Relaxed structures from a DFT study of Rh on Al's site in YAl3N4 (Cm)

They can include metastable forms and reference structures, such as a clean host or a free molecule. Learned potentials proposed many of the starting structures, and made any amorphous part.

A periodic cell (Al26N36RhY9, charge -1, atomic moments summing to 0.9 μB), relaxed in r2SCAN with forces of up to 0.13 eV/Å left:
72
Lattice="0 -9.8123 0 9.1326 0 5.0285 -8.6343 -4.9061 5.0669" pbc="T T T"
N 0.132 -8.189 1.292
N 0.152 -4.893 1.317
N 0.127 -1.609 1.292
Al 1.848 -8.196 2.032
Al 1.844 -1.609 2.031
Al 1.859 -4.898 2.056
Al -1.336 -8.165 2.439
Al -1.33 -4.898 2.429
Al -1.336 -1.637 2.444
Al 4.537 -9.818 2.564
N -1.227 -9.805 3.422
N -1.204 -6.527 3.414
N 4.708 -4.909 3.406
N -1.212 -3.274 3.427
N 4.613 -8.124 3.477
N 4.609 -1.693 3.487
N 1.282 -8.201 3.856
N 1.323 -4.899 3.91
N 1.275 -1.604 3.857
N -4.627 -9.812 3.971
N -4.597 -6.522 4.005
N -4.59 -3.292 4.014
N 6.922 -9.803 4.171
Al 0.396 -9.807 4.41
Al 0.431 -6.557 4.398
Al 6.328 -4.906 4.43
Al 0.427 -3.248 4.412
Al -5.499 -11.46 4.481
Al -5.501 -8.166 4.481
Al 6.227 -8.123 4.506
Al -5.538 -4.909 4.487
Al 6.226 -1.681 4.508
Y -2.7 -9.825 5.05
Y 8.989 -9.804 4.958
Y 3.236 -4.91 5.046
Y 3.109 -11.479 5.084
Y 3.117 -8.155 5.078
Y -2.638 -6.5 5.11
Y -2.632 -3.345 5.133
N 0.279 -12.864 6.333
N 0.275 -6.759 6.315
N -2.57 -11.471 6.4
N 3.365 -9.816 6.378
N -2.574 -8.175 6.396
N 3.406 -6.523 6.408
N 3.404 -3.3 6.416
N -5.825 -11.444 6.493
N 0.118 -9.813 6.493
N -5.824 -8.172 6.492
N -5.804 -4.904 6.507
N 6.05 -4.904 6.486
N 6.015 -8.15 6.55
N -2.61 -4.936 6.573
N 6.018 -1.658 6.554
Al -0.83 -11.458 7.103
Al 5.068 -9.812 7.127
Al -0.837 -8.175 7.1
Al 5.091 -6.527 7.159
Al 5.091 -3.284 7.165
Rh -0.747 -4.989 7.335
Al 1.877 -6.562 7.449
Al -4.075 -11.448 7.5
Al 1.886 -9.816 7.496
Al -4.073 -8.178 7.502
Al 1.865 -3.258 7.45
N 1.934 -4.913 8.443
N 2.024 -11.453 8.478
N 2.023 -8.177 8.472
N -1.43 -11.454 8.996
N -1.436 -8.168 8.995
Y 0.508 -11.444 10.07
Y 0.504 -8.161 10.063

A periodic cell (Al26N36RhY9, charge -1, atomic moments summing to 2.6 μB), relaxed in r2SCAN with forces of up to 0.17 eV/Å left:
72
Lattice="0 -9.8123 0 9.1326 0 5.0285 -8.6343 -4.9061 5.0669" pbc="T T T"
N 0.12 -8.212 1.285
N 0.158 -4.907 1.331
N 0.119 -1.603 1.286
Al 1.825 -8.202 2.04
Al 1.825 -1.612 2.039
Al 1.858 -4.907 2.076
Al -1.336 -8.183 2.436
Al -1.326 -4.908 2.437
Al -1.337 -1.63 2.436
Al 4.497 -9.813 2.507
N -1.227 -9.813 3.436
N -1.195 -6.539 3.413
N 4.704 -4.908 3.417
N -1.196 -3.275 3.412
N 4.634 -8.147 3.472
N 4.633 -1.667 3.472
N 1.278 -8.202 3.884
N 1.309 -4.906 3.942
N 1.276 -1.609 3.883
N -4.628 -9.813 3.98
N -4.602 -6.544 3.995
N -4.603 -3.271 3.995
N 7.011 -9.813 4.112
Al 0.391 -9.812 4.432
Al 0.423 -6.567 4.424
Al 6.322 -4.908 4.443
Al 0.423 -3.247 4.421
Al -5.501 -11.454 4.494
Al -5.501 -8.172 4.494
Al 6.249 -8.156 4.496
Al -5.506 -4.908 4.503
Al 6.248 -1.658 4.496
Y 3.234 -4.91 5.049
Y 3.143 -11.462 5.067
Y -2.704 -9.814 5.062
Y 3.145 -8.17 5.069
Y -2.66 -6.527 5.084
Y -2.66 -3.288 5.084
N 0.26 -12.865 6.396
N -2.573 -11.452 6.415
N 3.363 -9.816 6.391
N -2.573 -8.176 6.415
N 0.259 -6.758 6.4
N 3.403 -6.537 6.396
N -2.763 -4.908 6.414
N 3.402 -3.282 6.396
N -5.83 -11.452 6.513
N 0.116 -9.813 6.509
N -5.829 -8.175 6.513
N 6.016 -8.164 6.543
N -5.847 -4.907 6.522
N 6.045 -4.907 6.494
N 6.017 -1.651 6.541
Al -0.847 -11.428 7.126
Al 5.067 -9.814 7.135
Al -0.847 -8.196 7.126
Rh -0.763 -4.903 7.09
Al 5.087 -6.539 7.154
Al 5.086 -3.276 7.155
Al -4.07 -11.457 7.512
Al 1.889 -9.814 7.509
Al -4.069 -8.171 7.512
Al 1.908 -6.561 7.482
Al 1.907 -3.257 7.484
N 2.024 -11.447 8.497
N 2.023 -8.182 8.497
N 2.035 -4.909 8.458
N -1.434 -11.456 9.007
N -1.435 -8.17 9.007
Y 0.408 -4.909 9.972
Y 0.501 -11.451 10.084
Y 0.5 -8.175 10.083

A periodic cell (Al26N36RhY9, charge +1, atomic moments summing to 0.8 μB), relaxed in r2SCAN with forces of up to 0.19 eV/Å left:
72
Lattice="0 -9.8123 0 9.1326 0 5.0285 -8.6343 -4.9061 5.0669" pbc="T T T"
N 0.148 -8.199 1.324
N 0.146 -4.91 1.342
N 0.146 -1.62 1.322
Al 1.859 -8.186 2.061
Al 1.861 -4.907 2.063
Al 1.857 -1.631 2.06
Al -1.335 -8.184 2.445
Al -1.347 -4.91 2.429
Al -1.334 -1.635 2.447
Al 4.542 -9.811 2.56
N -1.223 -9.815 3.43
N -1.231 -6.544 3.435
N 4.723 -4.907 3.4
N -1.234 -3.279 3.437
N 4.658 -8.138 3.455
N 4.654 -1.671 3.456
N 1.278 -8.187 3.918
N 1.305 -4.908 3.926
N 1.273 -1.63 3.916
N -4.627 -9.815 3.967
N 7.038 -9.814 4.029
N -4.617 -6.532 3.984
N -4.62 -3.286 3.983
Al 0.392 -9.814 4.435
Al 0.417 -6.545 4.388
Al 6.326 -4.908 4.444
Al 0.415 -3.274 4.386
Al -5.507 -11.449 4.486
Al -5.505 -8.18 4.487
Al 6.258 -8.125 4.491
Al -5.531 -4.91 4.497
Al 6.256 -1.69 4.491
Y -2.704 -9.809 5.045
Y 9.051 -9.812 4.998
Y 3.237 -4.913 5.027
Y -8.619 -11.456 5.064
Y 3.16 -11.464 5.067
Y -8.619 -8.178 5.064
Y 3.167 -8.172 5.067
Y -2.692 -6.505 5.076
Y -2.696 -3.302 5.076
N -2.563 -11.472 6.383
N 3.366 -9.818 6.385
N -2.565 -8.146 6.384
N 0.21 -6.617 6.435
N 3.392 -6.529 6.393
N 3.392 -3.295 6.392
N 0.211 -3.197 6.433
N -5.82 -11.449 6.505
N 0.11 -9.812 6.504
N -5.819 -8.179 6.505
N 6.029 -8.172 6.508
N -5.776 -4.909 6.528
N 6.041 -4.909 6.485
N 6.032 -1.647 6.509
N -2.554 -4.904 6.562
Al -0.867 -11.42 7.14
Al 5.07 -9.817 7.126
Al -0.868 -8.203 7.141
Al 5.088 -6.536 7.133
Al 5.086 -3.283 7.134
Rh -0.74 -4.907 7.171
Al -4.066 -11.444 7.493
Al 1.895 -9.815 7.503
Al -4.066 -8.18 7.495
Al 1.941 -6.554 7.513
Al 1.941 -3.265 7.514
N 2.015 -11.449 8.482
N 2.016 -8.182 8.482
N 1.967 -4.91 8.481
N -1.422 -11.455 9
N -1.423 -8.172 9.001

A periodic cell (Al26N36RhY9, charge -4), relaxed in r2SCAN with forces of up to 0.23 eV/Å left:
72
Lattice="0 -9.8123 0 9.1326 0 5.0285 -8.6343 -4.9061 5.0669" pbc="T T T"
N 0.124 -8.17 1.245
N 0.157 -4.817 1.253
N 0.131 -1.567 1.26
Al 1.835 -8.208 1.985
Al 1.849 -4.854 2.021
Al 1.83 -1.585 2.01
Al -1.346 -8.151 2.375
Al -1.316 -4.855 2.389
Al -1.322 -1.596 2.408
Al 4.522 -0.019 2.512
N -1.186 -6.494 3.3
N -1.214 -9.763 3.418
N -1.166 -3.238 3.396
N 4.583 -8.16 3.511
N 4.623 -4.969 3.479
N 4.616 -1.7 3.477
N 1.313 -8.206 3.79
N 1.289 -1.566 3.841
N 1.32 -4.865 3.863
N -4.483 -13.038 4.045
N -4.608 -9.799 3.982
N 7.182 -6.585 3.967
N 7.081 -3.428 4.028
N -4.502 -6.537 4.066
N 6.958 -9.788 4.269
Al 0.441 -6.56 4.265
Al 0.404 -9.767 4.407
Al 0.448 -3.205 4.419
Al 6.298 -1.687 4.407
Al -5.464 -11.449 4.491
Al 6.22 -8.165 4.529
Al -5.465 -8.139 4.5
Al 6.253 -4.992 4.51
Al -5.4 -4.88 4.535
Y 3.13 -11.435 5.068
Y -2.69 -9.88 5.054
Y 3.07 -8.093 5.133
Y 3.159 -4.886 5.122
Y -2.461 -6.573 5.162
Y -2.525 -3.358 5.168
N 0.274 -6.915 6.074
N 0.355 -12.763 6.33
N 3.365 -9.787 6.383
N -2.634 -8.293 6.426
N 3.451 -3.227 6.41
N -2.57 -11.484 6.463
N -5.828 -11.436 6.486
N -5.815 -8.155 6.515
N 3.349 -6.482 6.49
N -2.731 -4.965 6.45
N -5.822 -4.895 6.516
N 6.019 -4.912 6.539
N 0.105 -9.794 6.556
N 5.975 -8.132 6.569
N 6.029 -1.638 6.589
Al -0.808 -11.45 7.126
Al 5.073 -9.806 7.131
Al -0.889 -8.133 7.173
Al 5.055 -6.515 7.225
Al 5.122 -3.244 7.187
Al -4.091 -11.481 7.533
Al 1.893 -9.785 7.519
Al -4.085 -8.216 7.54
Al 1.688 -6.469 7.519
Rh -0.748 -5.728 7.54
Al 1.911 -3.217 7.465
N 2.061 -11.416 8.502
N 2.078 -8.176 8.493
N 2.191 -4.787 8.5
Y 0.444 -8.068 9.948
Y 0.452 -4.891 9.871
Y 0.506 -11.404 10.059

A periodic cell (Al53N72RhY18, atomic moments summing to 1.7 μB), relaxed in r2SCAN:
144
Lattice="-6.4205 -3.2708 -10.0826 -5.9223 -11.4476 0.0128 -11.8446 6.5415 0.0256" pbc="T T T"
Y -18.259 -3.272 -10.052
Y -18.259 0.002 -10.052
Y -18.207 -9.778 -9.999
Y -18.199 -6.567 -9.991
N -12.189 -13.09 -8.723
N -15.35 -10.013 -8.721
N -12.184 -9.821 -8.738
N -12.183 -6.537 -8.735
N -15.347 -6.339 -8.718
N -18.12 -4.902 -8.691
N -12.205 -3.269 -8.727
N -18.122 -1.633 -8.705
N -12.205 0.004 -8.714
N -18.11 1.64 -8.705
N -21.337 -8.174 -8.56
N -18.074 -8.176 -8.555
N -9.526 -8.18 -8.606
N -21.368 -4.905 -8.573
N -9.526 -4.915 -8.609
N -15.45 -3.231 -8.604
N -9.532 -1.672 -8.619
N -15.45 0.007 -8.598
Al -10.493 -9.812 -7.994
Al -22.329 -6.538 -7.951
Al -10.491 -6.545 -7.993
Al -16.4 -4.86 -7.973
Al -10.497 -3.287 -7.989
Al -16.415 -1.619 -7.968
Al -10.487 -0.042 -7.994
Al -16.404 1.638 -7.961
Rh -16.226 -8.177 -7.836
Al -13.684 -9.862 -7.658
Al -13.68 -6.492 -7.652
Al -19.613 -4.895 -7.588
Al -7.756 -4.908 -7.627
Al -13.686 -3.262 -7.615
Al -19.606 -1.633 -7.598
Al -7.761 -1.65 -7.635
Al -13.694 -0.005 -7.604
Al -19.603 -8.175 -7.496
N -13.664 -8.179 -6.713
N -13.566 -11.465 -6.634
N -19.516 -6.505 -6.571
N -7.645 -6.541 -6.637
N -13.565 -4.893 -6.621
N -19.484 -3.26 -6.605
N -7.64 -3.275 -6.645
N -13.56 -1.639 -6.622
N -13.599 1.603 -6.585
N -11.099 -9.799 -6.132
N -11.099 -6.554 -6.128
N -16.975 -4.897 -6.093
N -11.06 -3.279 -6.118
N -16.977 -1.629 -6.097
N -5.148 -1.633 -6.13
N -11.068 -0.007 -6.115
N -16.994 1.636 -6.102
N -17.133 -8.175 -5.919
Al -11.961 -11.448 -5.609
Al -11.999 -8.177 -5.63
Al -6.031 -6.543 -5.611
Al -11.955 -4.904 -5.598
Al -17.868 -3.263 -5.581
Al -6.032 -3.271 -5.619
Al -11.948 -1.645 -5.596
Al -17.913 -6.494 -5.534
Al -11.995 1.593 -5.548
Y -9.164 -9.816 -5.045
Y -15.111 -8.166 -5.018
Y -9.162 -6.544 -5.043
Y -15.048 -4.902 -4.996
Y -9.134 -3.273 -5.032
Y -15.05 -1.645 -5.002
Y -3.245 -1.633 -5.009
Y -9.139 0.008 -5.036
Y -15.093 1.624 -4.979
N -8.994 -11.43 -3.674
N -8.992 -8.181 -3.702
N -14.903 -6.544 -3.652
N -8.99 -4.914 -3.69
N -8.994 -1.631 -3.694
N -8.997 1.646 -3.69
N -12.252 -8.176 -3.581
N -6.312 -6.548 -3.571
N -12.237 -4.908 -3.558
N -14.892 -3.273 -3.641
N -6.318 -3.269 -3.579
N -12.239 -1.637 -3.553
N -14.911 -0.017 -3.647
N -6.321 0.009 -3.588
N -14.91 3.268 -3.649
N -18.172 -6.522 -3.502
N -18.15 -3.277 -3.542
N -12.254 1.619 -3.517
Al -7.281 -8.19 -2.967
Al -7.281 -4.912 -2.955
Al -7.28 -1.622 -2.967
Al -7.291 1.646 -2.955
Al -13.194 -6.542 -2.916
Al -19.138 -4.897 -2.905
Al -13.184 -3.273 -2.903
Al -13.209 -0.01 -2.906
Al -13.208 3.269 -2.911
Al -10.479 -8.18 -2.59
Al -10.472 -4.908 -2.579
Al -4.554 -3.273 -2.574
Al -10.474 -1.632 -2.577
Al -4.559 0.007 -2.584
Al -10.47 1.638 -2.564
Al -16.389 -6.535 -2.544
Al -16.382 -3.275 -2.545
Al -16.393 -0.014 -2.541
N -10.358 -9.807 -1.593
N -10.357 -6.549 -1.599
N -16.241 -4.905 -1.551
N -4.43 -4.911 -1.592
N -10.354 -3.269 -1.594
N -16.254 -1.648 -1.554
N -4.429 -1.631 -1.601
N -10.347 0.001 -1.587
N -10.338 3.277 -1.578
N -7.838 -8.206 -1.119
N -7.852 -4.907 -1.095
N -7.837 -1.607 -1.119
N -1.931 -0.003 -1.081
N -7.848 1.647 -1.086
N -13.72 -6.537 -1.031
N -13.715 -3.274 -1.019
N -13.771 -0.005 -1.04
N -13.774 3.269 -1.045
Al -8.741 -9.819 -0.569
Al -8.721 -6.574 -0.61
Al -2.815 -4.909 -0.561
Al -8.718 -3.24 -0.608
Al -2.817 -1.638 -0.567
Al -8.732 0.013 -0.572
Al -8.72 3.283 -0.552
Al -14.628 -4.905 -0.525
Al -14.641 -1.646 -0.522
Y -5.933 -8.189 0.005
Y -5.936 -4.907 0.012
Y -5.936 -1.63 0.004
Y -5.929 1.642 0.009
Y -11.843 6.539 0.022

A periodic cell (Al53N72RhY18, charge +2), relaxed in r2SCAN with forces of up to 0.18 eV/Å left:
144
Lattice="-6.4205 -3.2708 -10.0826 -5.9223 -11.4476 0.0128 -11.8446 6.5415 0.0256" pbc="T T T"
Y -18.208 -9.651 -9.878
Y -18.179 -6.696 -9.844
N -12.193 -3.215 -8.757
N -12.178 -13.1 -8.743
N -15.287 -9.985 -8.725
N -12.166 -9.801 -8.74
N -12.154 -6.527 -8.738
N -15.282 -6.365 -8.725
N -18.096 -4.99 -8.69
N -18.114 -1.687 -8.736
N -12.191 0.097 -8.725
N -18.101 1.626 -8.734
N -21.295 -8.184 -8.574
N -9.509 -8.176 -8.616
N -21.366 -4.893 -8.59
N -9.518 -4.901 -8.626
N -15.439 -3.262 -8.617
N -9.521 -1.639 -8.621
N -15.45 -0.021 -8.626
Rh -16.051 -8.176 -8.414
Al -10.478 -9.79 -7.994
Al -22.335 -6.508 -7.956
Al -10.461 -6.538 -7.992
Al -16.369 -4.858 -7.958
Al -10.486 -3.271 -8.002
Al -16.416 -1.649 -7.985
Al -10.467 -0.046 -7.987
Al -16.414 1.593 -7.972
Al -13.582 -9.838 -7.58
Al -13.567 -6.501 -7.575
Al -19.647 -4.874 -7.617
Al -7.75 -4.912 -7.647
Al -13.661 -3.254 -7.629
Al -7.743 -1.653 -7.64
Al -19.596 -1.642 -7.622
Al -13.729 -0.025 -7.634
N -17.62 -8.174 -7.525
Al -19.779 -8.177 -7.361
N -7.64 -6.553 -6.658
N -7.646 -3.282 -6.658
N -13.555 -11.469 -6.632
N -13.578 -8.17 -6.611
N -19.584 -6.477 -6.589
N -13.543 -4.871 -6.616
N -19.464 -3.274 -6.622
N -13.545 -1.626 -6.641
N -13.672 1.573 -6.599
N -11.078 -9.808 -6.126
N -17.449 -8.176 -6.115
N -11.075 -6.538 -6.121
N -16.957 -4.92 -6.095
N -11.045 -3.265 -6.126
N -16.959 -1.64 -6.111
N -5.16 -1.64 -6.149
N -11.065 0.017 -6.126
N -17.009 1.624 -6.128
Al -11.953 -11.447 -5.602
Al -11.961 -8.17 -5.566
Al -11.929 -4.892 -5.588
Al -17.857 -3.257 -5.587
Al -6.043 -3.28 -5.64
Al -11.938 -1.651 -5.602
Al -17.879 -0.019 -5.603
Al -18.009 -6.399 -5.505
Al -12.094 1.501 -5.516
Y -15.274 -8.158 -5.2
Y -9.142 -9.786 -5.045
Y -9.142 -6.527 -5.034
Y -15.011 -4.905 -4.973
Y -9.125 -3.285 -5.024
Y -15.028 -1.662 -5.004
Y -3.3 -1.611 -4.98
Y -9.123 -0.009 -5.027
Y -15.155 1.602 -4.949
N -9.012 1.727 -3.795
N -8.996 -11.403 -3.672
N -9.002 -8.157 -3.681
N -14.898 -6.634 -3.728
N -9.003 -1.648 -3.677
N -14.914 3.268 -3.664
N -12.209 -8.18 -3.556
N -6.309 -6.549 -3.581
N -12.244 -4.916 -3.552
N -9.023 -4.911 -3.643
N -18.145 -3.273 -3.554
N -14.865 -3.277 -3.617
N -6.318 -3.277 -3.595
N -12.234 -1.636 -3.564
N -14.902 -0.04 -3.643
N -6.336 0.012 -3.601
N -12.251 1.628 -3.556
N -18.17 -6.524 -3.543
Al -7.28 -8.182 -2.969
Al -7.282 -4.913 -2.96
Al -7.274 -1.628 -2.973
Al -7.305 1.675 -3.004
Al -7.296 -11.421 -2.934
Al -13.184 -6.581 -2.934
Al -13.155 -3.274 -2.877
Al -13.203 -0.021 -2.906
Al -13.219 3.27 -2.926
Al -10.488 -8.182 -2.564
Al -16.365 -6.553 -2.578
Al -16.377 -3.276 -2.554
Al -4.555 -3.277 -2.572
Al -10.493 -1.627 -2.576
Al -4.566 0.019 -2.58
Al -10.443 1.663 -2.597
Al -10.515 -4.911 -2.545
Al -16.388 -0.031 -2.537
N -10.353 -9.815 -1.577
N -16.211 -4.925 -1.584
N -4.419 -4.921 -1.602
N -4.432 -1.632 -1.613
N -10.339 0.03 -1.626
N -10.33 3.286 -1.596
N -10.431 -6.563 -1.513
N -10.437 -3.242 -1.519
N -16.24 -1.665 -1.546
N -7.837 -8.197 -1.122
N -7.858 -4.904 -1.098
N -7.833 -1.613 -1.127
N -1.919 -0.002 -1.089
N -7.855 1.646 -1.132
N -13.765 3.268 -1.066
N -13.67 -6.543 -1.025
N -13.647 -3.286 -0.974
N -13.747 -0.008 -1.045
Al -8.727 -3.231 -0.653
Al -8.733 -9.819 -0.573
Al -8.728 -6.576 -0.648
Al -14.607 -4.913 -0.567
Al -2.812 -1.638 -0.578
Al -8.723 0.015 -0.607
Al -8.713 3.282 -0.576
Al -14.621 -1.652 -0.522
Al -14.646 1.627 -0.541
Y -5.929 -8.176 0.007
Y -17.748 -4.92 0.008
Y -5.925 -4.893 0.002
Y -5.925 -1.61 0.005
Y -11.808 -0.068 0.007
Y -5.941 1.708 -0.017
Y -11.832 3.242 0.014

A periodic cell (Al53N72RhY18, charge -2, atomic moments summing to 1.8 μB), relaxed in r2SCAN with forces of up to 0.12 eV/Å left:
144
Lattice="-6.4205 -3.2708 -10.0826 -5.9223 -11.4476 0.0128 -11.8446 6.5415 0.0256" pbc="T T T"
Y -12.353 -8.179 -10.055
Y -18.239 -3.297 -10.053
Y -18.146 -9.772 -10.009
Y -24.141 -8.183 -10.041
Y -18.127 -6.589 -9.99
N -15.284 -10.078 -8.775
N -15.272 -6.281 -8.779
N -12.23 -13.075 -8.726
N -12.164 -9.817 -8.723
N -18.454 -8.187 -8.693
N -12.16 -6.538 -8.725
N -18.113 -4.91 -8.673
N -12.214 -3.268 -8.738
N -18.122 -1.647 -8.717
N -12.217 -0.001 -8.701
N -18.148 1.616 -8.715
N -9.516 -8.186 -8.601
N -21.376 -4.918 -8.571
N -9.532 -4.914 -8.599
N -15.449 -3.224 -8.616
N -9.546 -1.679 -8.61
N -15.469 0.01 -8.605
N -21.473 -8.178 -8.546
Rh -16.414 -8.179 -8.071
Al -10.53 -13.076 -7.97
Al -10.481 -9.82 -7.985
Al -10.481 -6.547 -7.982
Al -16.373 -4.899 -7.987
Al -10.51 -3.283 -7.995
Al -16.412 -1.627 -7.982
Al -10.481 -0.009 -8.008
Al -16.448 1.627 -7.958
Al -13.702 -9.834 -7.671
Al -13.694 -6.521 -7.666
Al -19.613 -4.919 -7.59
Al -7.775 -4.914 -7.63
Al -13.693 -3.268 -7.622
Al -19.6 -1.645 -7.606
Al -7.788 -1.638 -7.633
Al -13.708 0.01 -7.604
Al -19.751 -8.177 -7.5
N -13.557 -8.179 -6.685
N -13.568 -11.451 -6.632
N -7.642 -6.553 -6.645
N -13.561 -4.901 -6.629
N -19.469 -3.267 -6.616
N -7.654 -3.278 -6.648
N -13.574 -1.643 -6.63
N -13.673 1.591 -6.554
N -19.574 -6.495 -6.538
N -11.061 -9.818 -6.12
N -11.066 -6.543 -6.119
N -16.972 -4.917 -6.089
N -11.078 -3.274 -6.129
N -16.972 -1.636 -6.105
N -5.176 -1.635 -6.127
N -11.095 0.008 -6.116
N -17.023 1.628 -6.101
N -17.224 -8.18 -5.848
Al -11.969 -11.439 -5.608
Al -11.97 -8.182 -5.623
Al -6.036 -6.558 -5.614
Al -11.955 -4.911 -5.604
Al -17.856 -3.283 -5.593
Al -6.052 -3.272 -5.621
Al -11.958 -1.633 -5.61
Al -17.941 -6.527 -5.531
Al -12.038 1.624 -5.549
Y -15.175 -8.157 -5.154
Y -9.161 0.038 -5.059
Y -9.13 -9.843 -5.045
Y -9.142 -6.555 -5.041
Y -15.04 -4.915 -4.999
Y -9.154 -3.264 -5.048
Y -15.045 -1.649 -5.002
Y -3.285 -1.631 -4.979
Y -15.135 1.614 -4.943
N -8.97 -8.206 -3.721
N -14.9 -6.583 -3.695
N -8.958 -4.906 -3.725
N -8.984 -1.606 -3.735
N -9.004 1.692 -3.733
N -8.99 -11.434 -3.642
N -12.215 -8.18 -3.576
N -6.3 -6.559 -3.578
N -12.233 -4.915 -3.573
N -14.881 -3.279 -3.645
N -6.303 -3.262 -3.584
N -12.24 -1.638 -3.562
N -14.912 -0.039 -3.63
N -6.313 0.024 -3.591
N -14.913 3.268 -3.63
N -18.178 -6.513 -3.459
N -18.133 -3.291 -3.545
N -12.276 1.605 -3.478
Al -7.267 -8.211 -2.972
Al -7.264 -4.909 -2.964
Al -7.279 -1.604 -2.989
Al -7.301 1.673 -2.981
Al -13.194 -6.565 -2.932
Al -19.129 -4.909 -2.883
Al -13.172 -3.279 -2.896
Al -13.207 -0.016 -2.892
Al -13.205 3.271 -2.906
Al -10.453 -8.181 -2.598
Al -16.371 -6.544 -2.559
Al -10.446 -4.91 -2.605
Al -4.551 -3.268 -2.551
Al -10.457 -1.629 -2.601
Al -4.563 0.019 -2.568
Al -10.472 1.652 -2.591
Al -16.361 -3.291 -2.536
Al -16.39 -0.031 -2.525
N -10.312 -6.544 -1.657
N -10.319 -3.268 -1.661
N -10.348 -9.801 -1.578
N -16.2 -4.917 -1.55
N -4.426 -4.919 -1.585
N -4.437 -1.624 -1.576
N -10.341 0.006 -1.609
N -10.331 3.276 -1.582
N -16.256 -1.663 -1.537
N -7.836 -1.594 -1.166
N -7.831 -8.219 -1.15
N -7.817 -4.907 -1.123
N -1.912 -0.003 -1.053
N -7.847 1.648 -1.105
N -13.702 -6.557 -1.047
N -13.692 -3.265 -1.019
N -13.769 -0.013 -1.023
N -13.785 3.267 -1.033
Al -8.73 -9.816 -0.559
Al -8.714 -6.562 -0.603
Al -2.81 -4.918 -0.55
Al -8.713 -3.252 -0.61
Al -8.726 0.012 -0.6
Al -8.713 3.288 -0.564
Al -14.569 -4.912 -0.496
Al -14.631 -1.664 -0.509
Al -2.816 -1.632 -0.546
Y -5.958 -8.17 0.011
Y -5.976 -1.641 0.012
Y -5.933 1.653 0.01
Y -11.838 3.255 0.014
